## substitutional Bi on the W site in amorphous W2C, site-averaged
RPBE on r²SCAN geometries results
remark: not checked against measurements; a learned potential made the glass; some hops don't start from their lowest state; only 2 sites gave a value; sites were chosen for an easy hop of the host's atom
barrier to hop into a neighbouring W vacancy: 0.33 eV